Calculations on YAuO2 (R-3m) with DFT (r2SCAN) yield an ion-clamped dielectric constant (r²SCAN) of 5.12.

Calculations on InSiSe3 (R-3) with DFT (r2SCAN) yield an ion-clamped dielectric constant (r²SCAN) of 7.99.

With DFT (r2SCAN), we obtain for Ba2MgO3 (C2/c) an ion-clamped dielectric constant (r²SCAN) of 3.72.

With DFT (r2SCAN), we obtain for Rb3Ca2VMo2O12 (Cc) an ion-clamped dielectric constant (r²SCAN) of 2.95.

With DFT (r2SCAN), we obtain for Na6BaSn2O6 (R-3) an ion-clamped dielectric constant (r²SCAN) of 3.88.

With DFT (r2SCAN), we obtain for Cd3Ga2As2Se2S (Pmn21) an ion-clamped dielectric constant (r²SCAN) of 8.42.

With DFT (r2SCAN), we obtain for MgPtO3 (R-3) an ion-clamped dielectric constant (r²SCAN) of 5.33.

Calculations on Sc2O2S (P-3m1) with DFT (r2SCAN) yield an ion-clamped dielectric constant (r²SCAN) of 5.82.

Calculations on CaGeSeO6 (P-6c2) with DFT (r2SCAN) yield an ion-clamped dielectric constant (r²SCAN) of 3.37.

With DFT (r2SCAN), we obtain for LiZrIrSn (F-43m) an ion-clamped dielectric constant (r²SCAN) of 15.58.

With DFT (r2SCAN), we obtain for PdO2 (P-3m1) an ion-clamped dielectric constant (r²SCAN) of 9.26.

Calculations on cubic BAs (F-43m) with DFT (r2SCAN) yield an ion-clamped dielectric constant (r²SCAN) of 9.29.

With DFT (r2SCAN), we obtain for BeGaAsTe (R3m) an ion-clamped dielectric constant (r²SCAN) of 9.21.

Calculations on Cu2O3 (Fdd2) with DFT (r2SCAN) yield an ion-clamped dielectric constant (r²SCAN) of 15.45.

Calculations on ilmenite-type MgGeO3 with DFT (r2SCAN) yield an ion-clamped dielectric constant (r²SCAN) of 3.38.

With DFT (r2SCAN), we obtain for MgCd2Te3 (Cc) an ion-clamped dielectric constant (r²SCAN) of 6.44.

Calculations on MgHfSb2O8 (Cmmm) with DFT (r2SCAN) yield an ion-clamped dielectric constant (r²SCAN) of 3.93.

Calculations on Y3ScSi4O14 (P2) with DFT (r2SCAN) yield an ion-clamped dielectric constant (r²SCAN) of 3.13.

Calculations on HgBe5I12 (P1) with DFT (r2SCAN) yield an ion-clamped dielectric constant (r²SCAN) of 3.50.

Calculations on TlCu2SbS4 (Ama2) with DFT (r2SCAN) yield an ion-clamped dielectric constant (r²SCAN) of 8.48.

With DFT (r2SCAN), we obtain for Ba2ZnP2 (Ibam) an ion-clamped dielectric constant (r²SCAN) of 8.38.

With DFT (r2SCAN), we obtain for calcium-ferrite-type CaCo2O4 an ion-clamped dielectric constant (r²SCAN) of 7.51.

Calculations on AlSiAs (P3m1) with DFT (r2SCAN) yield an ion-clamped dielectric constant (r²SCAN) of 9.63.

With DFT (r2SCAN), we obtain for LiGe2Br5 (C2/m) an ion-clamped dielectric constant (r²SCAN) of 5.11.